HSE06+D3 predicts that LiTaS2 (space group R3m) has a calculated Eg^dir of 2.25 eV, a calculated fundamental gap including spin–orbit effects of 1.12 eV, a density of 7.19 g/cm³ and a formation energy ΔEcp relative to the most competing phases of 20 meV atom⁻¹. DFT-r2SCAN predicts that ilmenite-type calcium metaplumbate has a density of 6.78 g/cm³, a formation energy ΔEcp relative to the most competing phases of -20 meV atom⁻¹ and a cohesive energy of 4.65 eV per atom. r²SCAN+U predicts that Ni5O6H4F2 (space group P2/m, no. 10) has a net magnetic moment μ of 0.12 μB/atom. DFT-r2SCAN gives Ti4AlC2Cl (space group P63/mmc) a calculated band gap Eg of 0.00 eV. DFT-r2SCAN gives Ru8B3 (space group P63/mmc, no. 194) a formation energy of -0.08 eV per atom. DFT-HSE06 predicts that Ga12O17 (space group P-1, no. 2) has a calculated band gap Eg of 3.25 eV. GW (G0W0@r²SCAN) gives Zr7Hf2Mg3Li12N18 (space group C2/m, no. 12) (start: r²SCAN) a calculated band gap Eg of 2.65 eV. DFT-r2SCAN predicts that dilute-limit P incorporation in CaF2-type nickel disilicide has a P solution enthalpy of 0.52 eV, a heat of solution of phosphorus at its solubility limit of 0.83 eV, a misfit volume of P of 2.0 Å3 and a heat of solution at saturation minus that from the element of 0.31 eV. DFT-r2SCAN gives Cu2CaO2 (space group I41/amd, no. 141) an energy separation to the next conduction band at the CBM of 0.41 eV, a minimum energy spacing between the highest and second-highest valence bands near the band edge of 0.00 eV, a mh* along the lightest direction of 1.29 m_0, a hole effective mass in the heaviest direction of 4.47 m_0, a depth of the highest opposite-spin valence state below the valence band maximum of 0.00 eV and a separation ΔE between the top valence band and the next lower band at the hole band edge of 0.00 eV. DFT-r2SCAN gives As on the Se site in antifluorite rubidium selenide (space group Fm-3m, no. 225) a RT width of the acceptor PL band of 0.34 eV and a defect Huang-Rhys factor S of 29.2. DFT-r2SCAN predicts that Nb49Ge15 (space group P1, no. 1) (NM calculation) has a density of 8.33 g/cm³, a cohesive energy of 6.15 eV per atom and an electronic DOS g(EF) of 0.679 per eV per atom. a search for hops corrected in HSE06 (with a learned potential, which alone relaxed some or all structures) predicts that Al10Mg3Gd12Si6O48 (space group R-3, no. 148) (ion: Cu, by: interstitial, directions: 1) has a lowest barrier to long-range interstitial Cu migration with the HSE06 hybrid functional of 3.93 eV. DFT-HSE06 predicts that La3AlO6 (space group Cmc21) has a calculated Eg^dir of 5.85 eV. a fit to the RPA's screening (on r²SCAN's bands) gives GaIn2N3 (space group Cc, no. 9) a screening wavenumber of 1.33 Å⁻¹. rev-vdW-DF2 predicts that Ga4O5F2 (space group C2/m, no. 12) has a shear modulus μ of 54 GPa and a Young's modulus of elasticity of 140 GPa. DFT-r2SCAN predicts that La13Nd6O28 (space group P-3m1) has a shear modulus μ of 33 GPa and a Young's modulus of elasticity of 91 GPa. DFT-r2SCAN gives SnCaI4 (space group P2/m, no. 10) a V/N of 43.2 Å^3/atom. r²SCAN+U predicts that KMn2P3O12 (space group R-3c, no. 167) has a maximum on-site magnetic moment of 2.55 Bohr magnetons, a spontaneous magnetization of 0.00 T and an energy by which FM order is favored over the best competing order of -11 meV per magnetic atom. DFT-r2SCAN gives a neutral vacancy on the Cd sublattice in AlCdNaP2 (space group P2/m, no. 10) a total magnetic moment change ΔM upon vacancy formation of 0.00 Bohr magnetons. r²SCAN+rVV10 gives Hf12Cs3N16 (space group R-3m, no. 166) a K0 of 139 GPa. r²SCAN+rVV10 gives Ag2HgSiSe4 (space group Pc) a density of 6.24 g/cm³, a formation energy ΔEcp relative to the most competing phases of 14 meV atom⁻¹ and a cohesive energy of 3.14 eV per atom. r²SCAN+rVV10 predicts that the MgBaI4 (110) surface (space group I41/a, no. 88) has a surface energy of 0.28 J m⁻². DFT-HSE06 predicts that BaBe4SnO7 (space group P63mc) has a calculated Eg^dir of 6.29 eV and a calculated fundamental gap including spin–orbit effects of 6.19 eV. DFT-r2SCAN predicts that Ca2MnGaO5 (space group Ima2) has a density of 4.31 g/cm³, a formation energy ΔEcp relative to the most competing phases of -8 meV atom⁻¹, a cohesive energy of 5.37 eV per atom and an electronic DOS g(EF) of 0.07 per eV per atom.